Computed values

DFT-HSE06 run on Cr1 Pd3 (Pm-3m) finished: net magnetization = 0.81 μ_B/atom